r2SCAN meta-GGA predicts that orthorhombic CaPbGeO4 [Fdd2] (remark: doubtful: the cell and its end members may not have kept one structure) has an energy of mixing from Ca2GeO4 and Pb2GeO4 in the Fddd structure of -3.356 meV/atom.